First-principles data

## AgAsCuO4 (space group #82), neutral interstitial lithium atom (Li_i), 28-atom cell, from the pure elements
BEEF-vdW results
formation energy: -3.03 eV

## As5Ga6P(100) slab (space group #5), 17.9 Å film
HSE06 results
surface energy: 0.67 J/m²